Relaxed structures from a DFT study of these cases:
- a 2-atom Zn cluster on bare MgO(100)
- a single Zn adatom on bare MgO(100)
- a 3-atom Zn cluster on bare MgO(100)
- a 4-atom Zn cluster on bare MgO(100)
- a 5-atom Zn cluster on bare MgO(100)
- a 6-atom Zn cluster on bare MgO(100)

They can include metastable forms and reference structures, such as a clean host or a free molecule. Learned potentials proposed many of the starting structures, and made any amorphous part.

A slab (Mg48O48Zn6), relaxed in rev-vdW-DF2 with the first 32 atoms held:
102
Lattice="11.8655 0 0 0 11.8655 0 0 0 22.7" pbc="T T F"
O 1.465 1.476 2
O 4.431 1.476 2
O 7.398 1.476 2
O 10.364 1.476 2
Mg 2.948 2.96 2.04
Mg 5.915 2.96 2.04
Mg 8.881 2.96 2.04
Mg 11.847 2.96 2.04
O 1.465 4.443 2
O 4.431 4.443 2
O 7.398 4.443 2
O 10.364 4.443 2
Mg 2.948 5.926 2.04
Mg 5.915 5.926 2.04
Mg 8.881 5.926 2.04
Mg 11.847 5.926 2.04
O 1.465 7.409 2
O 4.431 7.409 2
O 7.398 7.409 2
O 10.364 7.409 2
Mg 2.948 8.892 2.04
Mg 5.915 8.892 2.04
Mg 8.881 8.892 2.04
Mg 11.847 8.892 2.04
O 1.465 10.376 2
O 4.431 10.376 2
O 7.398 10.376 2
O 10.364 10.376 2
Mg 2.948 11.859 2.04
Mg 5.915 11.859 2.04
Mg 8.881 11.859 2.04
Mg 11.847 11.859 2.04
Mg 1.466 1.474 4.15
Mg 4.435 1.474 4.149
Mg 7.398 1.476 4.149
Mg 10.36 1.474 4.148
O 5.915 2.958 4.148
O 8.88 2.959 4.149
Mg 1.465 4.441 4.146
Mg 10.358 4.441 4.15
O 5.913 5.926 4.149
Mg 1.467 7.412 4.143
O 5.914 8.893 4.147
O 8.88 8.894 4.147
Mg 1.466 10.378 4.15
Mg 4.435 10.377 4.149
Mg 10.36 10.379 4.148
O 2.95 11.859 4.148
O 5.915 11.859 4.148
O 8.879 11.858 4.146
O 11.848 11.858 4.147
O 2.945 2.963 4.154
O 11.851 2.964 4.154
Mg 4.436 4.441 4.151
Mg 7.399 4.443 4.153
O 2.94 5.925 4.165
O 8.882 5.926 4.152
O 11.855 5.926 4.164
Mg 4.435 7.41 4.152
Mg 7.398 7.409 4.153
Mg 10.358 7.411 4.15
O 2.945 8.889 4.154
O 11.851 8.889 4.152
Mg 7.397 10.376 4.15
O 1.468 1.475 6.292
O 4.434 1.473 6.295
O 7.397 1.474 6.293
O 10.36 1.468 6.28
Mg 2.966 2.94 6.264
Mg 11.833 2.931 6.267
Mg 5.92 2.958 6.267
Mg 8.873 2.955 6.272
O 1.466 4.435 6.345
O 4.436 4.435 6.286
O 7.397 4.442 6.296
O 10.362 4.44 6.285
Mg 2.988 5.921 6.282
Mg 5.921 5.925 6.273
Mg 8.871 5.928 6.287
Mg 11.809 5.931 6.266
O 1.464 7.416 6.342
O 4.435 7.414 6.287
O 7.396 7.411 6.292
O 10.362 7.419 6.283
Mg 2.969 8.914 6.269
Mg 5.919 8.893 6.267
Mg 8.874 8.895 6.268
Mg 11.827 8.92 6.258
O 1.465 10.376 6.29
O 4.435 10.379 6.292
O 7.397 10.376 6.294
O 10.36 10.38 6.292
Mg 2.95 11.859 6.266
Mg 5.917 11.859 6.265
Mg 8.878 11.859 6.265
Mg 11.847 11.859 6.266
Zn 1.393 7.405 8.741
Zn 1.174 4.608 8.802
Zn 10.668 3.319 9.198
Zn 10.535 6.027 9.504
Zn 3.381 5.845 9.653
Zn 1.075 6.194 11.109
